DFT results

amorphous In-Ga-Zn oxide (In:Ga:Zn = 1:4:1), O atom (bonded to 3 Ga at 1.83 to 2.04 Å), defect-free, quenched sample 5; DFT-r2SCAN (remark: such values missed their lab check; a learned potential made the glass); ¹⁷O quadrupole coupling constant (C_Q): 4.25 MHz; electric field gradient asymmetry parameter: 0.79
HfO2 (polar orthorhombic Pca2₁) doped with Y on 6.25% of the cation sublattice and charge-balanced by vacancies on 1.56% of O sites, (001) epitaxial film, biaxial strain of +1%, alloy modelled by one Hf30Y2O63 SQS, spatially uniform switching where the spacer layers turn polar and the polar layers turn into spacers; HSE06 on r2SCAN+rVV10 geometries; computed band gap (at the transition state): 5.00 eV
amorphous oxide of Ga and Zn in the atomic ratio 2:1, Ga atom (bonded to 4 O; 3.99 Å from the defect) at interstitial H (charge -1; as a hydroxyl; nearest metals Ga at 2.4 Å, Zn at 2.4 Å, Zn at 2.5 Å, Ga at 3.0 Å and Ga at 3.4 Å); DFT-r2SCAN (remark: not checked against measurements; a learned potential made the glass; metals trap two of the electrons; includes a lasting rearrangement of the glass; without the cell's charged background, about 0.2 eV higher per unit of positive charge; with the core hole its sign may differ); initial-state contribution to the Ga 1s binding energy shift from the average over Ga atoms in the defect-free film: -0.19 eV; Ga 1s binding energy shift in the initial-state approximation, relative to the same atom without the defect: -0.08 eV
BPSG (Si28B6P4O75 model, Si:B:P = 14:3:2), reaction P-O + HBr → P-Br + H-O of one molecule with one P-O bond, one representative site: d(P–O) = 1.58 Å, ∠P–O–B = 140°, attacked P neighbors 4 O, leaving O neighbors 1 B + 1 P; rev-vdW-DF2 on r2SCAN+rVV10 geometries (remark: not checked against measurements; the glass is a bond-switching model); reactant complex energy with respect to the isolated molecule and the empty glass: -0.30 eV
alpha-quartz SiO2 (P3221), interstitial B, net spin 1 μB at charge 0 and 0 μB at charge -1, in a metastable form at charge 0; DFT-r2SCAN (remark: one charge is never the lowest (negative U); one vibration describes it poorly; such values missed their lab check); Huang–Rhys factor in charge state 0, starting from the geometry of charge state -1: 38; effective harmonic phonon energy of the q = 0 potential energy curve in the 0/-1 configuration coordinate diagram: 31 meV; Huang–Rhys factor in charge state -1, starting from the geometry of charge state 0: 39; effective harmonic phonon energy of the q = -1 potential energy curve in the 0/-1 configuration coordinate diagram: 42 meV; emission linewidth at 0 K for hole capture by the -1 charge state: 0.57 eV
amorphous oxide of In and Zn in the atomic ratio 1:5, O atom (bonded to 2 In and 2 Zn; 3.45 Å from the defect) at an O vacancy with one H 2.2 Å away (charge -1; as H on metal; the missing O was bonded to 4 Zn; the metals nearest to the vacant site are Zn at 1.6 Å, Zn at 1.6 Å, Zn at 1.9 Å, Zn at 2.3 Å and Zn at 3.4 Å); LAK on r2SCAN geometries (remark: such values missed their lab check; a learned potential made the glass; it may ionize in a larger cell; metals trap two of the electrons, and in HSE06 such forms are almost never as stable as charge +1); ¹⁷O quadrupole coupling constant (C_Q): 1.99 MHz
homogeneous gas-phase protolytic reaction between TaCl4I and HI producing TaCl3I2 and HCl; ωB97X-D3(BJ); reacting Ta-Cl bond length in reactant 1: 2.31 Å; Mayer bond order of the first reactant's reacting tantalum–chlorine bond: 1.16; Hirshfeld charge of Ta in the first reactant: 0.54 e; length of the hydrogen–iodine bond that reacts in the second reactant: 1.61 Å; BO_Mayer(H–I) of the reacting bond in reactant 2: 0.99
β-ZrF4(100) surface, reaction Zr* + 4 F* + en(g) → Zr vacancy + ZrF4(en)(g) (en = ethylenediamine) at a top Zr atom (originally bonded to 6 F), surface unit cell of 1.54 nm²; r2SCAN+rVV10 (remark: not checked against measurements); overall reaction energy per removed atom: 1.55 eV
GaAs(100)-(2×2), ending in As-S pairs, recoil ejection of S from the surface, 0 K, 1.28 nm² cell, one trajectory: S kicked outward along the normal with 7.263 eV, 2 S-Ga and 1 S-As bonds to the surface, 0.35 Å below the topmost atom; r2SCAN molecular dynamics; potential energy change at 8.2 fs: 0.59 eV; potential energy change at 17.11 fs: 1.99 eV; potential energy change at 25.59 fs: 3.34 eV; potential energy change at 37.97 fs: 4.70 eV; potential energy change at 53.56 fs: 5.32 eV; potential energy change at 71.24 fs: 5.53 eV
antipolar orthorhombic (Pbca) Hf0.5Zr0.5O2 doped with 12.5 cat.% Y, charge-compensated by oxygen vacancies on 3.12% of the O sites, coherent with the (111) plane of the polar phase at 0% biaxial strain, in its own most stable orientation, one SQS supercell (Hf14Zr14Y4O62); r2SCAN+rVV10; effective coordination of O atoms: 3.4; mean bond length at O sites: 2.143 Å
a single Cu adatom on two layers of pseudomorphic Ru on Pt(111); DFT-PBEsol (remark: the same calculation in r2SCAN+rVV10 missed its lab check on metal adatoms; the added element's arrangement is assumed); adatom adsorption energy, E_ads = E(slab+atom) − E(slab) − E(atom): -3.540 eV
gas-phase formation of AlH(CH3)2 and SiCl(CH3)3 from Al(CH3)2Cl and SiH(CH3)3 via ligand exchange; r2SCAN-D4//ωB97X-D3(BJ) (remark: not checked against measurements); enthalpy of reaction at 298 K: 60.0 kJ/mol